compound, space group, system, experiment, theory, remark, result
TaSe2Cl2, No. 2, -, -, hybrid DFT (HSE06), -, calculated min. direct gap 1.71 eV
ScCePSe, No. 160, -, -, DFT (PBE), -, E_form -1.66 eV/atom
Mn2Al3Si, C2, -, -, DFT (PBE), -, E_form -0.26 eV/atom
VLaO2N, No. 19, -, -, DFT (PBEsol), -, volume per atom 11.4 Å^3/atom
K2BaSnTe4, I-42m, -, -, r²SCAN+rVV10, -, bulk modulus B0 20 GPa
Tb2NiMnO6, P21/c, -, -, r²SCAN+U, 4f moments left out, maximum local magnetic moment 2.71 μB; spontaneous magnetization 0.53 T; ferromagnetic stabilization energy relative to the lowest competing magnetic order 15 meV per magnetic atom
hexagonal HfB2, -, -, "shear modulus 223 GPa (ceramic), Young's modulus 500 GPa (AlB2 type)", DFT (r2SCAN), -, rigidity modulus 252 GPa; Young's modulus 570 GPa
Ni2Zr9P4, No. 127, -, -, DFT (r2SCAN), -, E_form -1.07 eV/atom
P2O2F4, No. 1, -, -, r²SCAN+D4, -, total magnetic moment per atom 0.00 μ_B/atom
MnCoO2, No. 33, -, -, r²SCAN+U, -, maximum local magnetic moment 4.01 μB; spontaneous magnetization 0.46 T; ferromagnetic stabilization energy relative to the lowest competing magnetic order -111 meV per magnetic atom
Hf2Sr2BaO7, No. 139, -, -, DFT (PBE), -, E_form -3.21 eV/atom
Cu2SrS2, No. 69, -, -, DFT (r2SCAN), -, total magnetic moment per atom 0.00 μ_B/atom
LiNaB2O4, No. 14, -, -, DFT (r2SCAN), -, calculated min. direct gap 5.91 eV
FeScF8, Fm-3m, -, -, r²SCAN+U, -, D_calc 3.37 g cm⁻³; energy above the convex hull of competing phases 163 meV/atom
CeCaS2, No. 166, -, -, DFT (PBE), -, maximum local magnetic moment 1.04 μB; spontaneous magnetization 0.00 T; Fermi-level spin polarization magnitude 0.0 %; ferromagnetic stabilization energy relative to the lowest competing magnetic order 0.0 meV per magnetic atom
KCr4O8, I4/m, -, -, "PBEsol+DMFT at 600 K, paramagnetic", -, effective mass enhancement from dynamical mean-field theory 5.6; coefficient of the T-linear electronic heat capacity per formula unit in DMFT 110.1 mJ/(mol K²); max. local √⟨m_z²⟩ (DMFT) 2.52 μB; largest dynamically screened local magnetic moment along a single axis in the paramagnetic phase (DMFT) 2.2 μB; band gap of the paramagnetic state from DMFT 0.0 eV
MoCrAl2O6, No. 146, -, -, r²SCAN+U, -, maximum local magnetic moment 2.33 μB; spontaneous magnetization 0.00 T; ferromagnetic stabilization energy relative to the lowest competing magnetic order -108 meV per magnetic atom
Pb4Cs3O6, No. 146, -, -, DFT (r2SCAN), -, total magnetic moment per atom 0.07 μ_B/atom
TiLaLiO4, No. 82, -, -, DD-r²SCANH with spin-orbit coupling, -, "bandgap difference (lowest direct − fundamental, DD-r2SCANH) 0.11 eV"
AlZnLu, No. 187, -, -, DFT (r2SCAN), -, D_calc 7.70 g cm⁻³; atomisation energy per atom 3.62 eV/atom; density of states at the Fermi energy 0.24 per eV per atom
clinopyroxene ZnSiO3, No. 15, -, "formation enthalpy -1262 kJ/mol (monoclinic, 298 K)", DFT (r2SCAN), -, E_form -2.46 eV/atom
PdNaO2, No. 12, -, -, DFT (r2SCAN), -, calculated E_gap 0.51 eV
Sc4Y2Ba2O11, No. 38, -, -, DFT (PBE), -, volume per atom 14.1 Å^3/atom
Fe6Mn2Ti3Sc, No. 156, "j: 0.57, double counting: fixed, kelvin: 600", -, "PBEsol+DMFT at 600 K with J = 0.57 eV and a fixed double counting, paramagnetic", -, band gap of the paramagnetic state from DMFT 0.0 eV; effective mass enhancement from dynamical mean-field theory 1.6; coefficient of the T-linear electronic heat capacity per formula unit in DMFT 101.2 mJ/(mol K²); largest dynamically screened local magnetic moment along a single axis in the paramagnetic phase (DMFT) 0.6 μB; max. local √⟨m_z²⟩ (DMFT) 2.07 μB
PtRbCs, No. 194, -, -, DFT (PBE), -, total magnetic moment per atom 0.00 μ_B/atom
BaPtTe2, Cmcm, -, -, r²SCAN+rVV10, -, total magnetic moment per atom 0.00 μ_B/atom
Mn2O3, No. 148, -, "Mn2O3 (Ia-3): cohesive energy 2267.9 kJ/mol, or 4.701 eV per atom (enthalpy of atomisation at 298 K); Mn2O3 (phase not stated): density 5 g/cm³", DFT (r2SCAN), -, D_calc 5.23 g cm⁻³; atomisation energy per atom 5.06 eV/atom
AsI3, P-3, -, "AsI3 (D0_5, trigonal, R-3): formation enthalpy -58.2 kJ/mol (298 K)", r²SCAN+D4, -, E_form -0.20 eV/atom
K2P4O11, No. 5, -, -, DFT (r2SCAN), -, D_calc 2.22 g cm⁻³; atomisation energy per atom 5.04 eV/atom
WCrCl6, No. 51, -, -, r²SCAN+U+rVV10, -, calculated E_gap 1.90 eV
Sn3Sc4S12, No. 10, -, -, DFT (r2SCAN), -, E_form -1.33 eV/atom
WNa2Cl6, No. 14, -, -, r²SCAN+rVV10, -, transport spin polarization for the optimal current direction 0.0 %; maximum altermagnetic spin splitting 0.00 eV; average altermagnetic spin splitting 0.000 eV; altermagnetic (AM) stabilisation energy ΔE = min(E_non-AM) − min(EAM) -4.1 meV per magnetic atom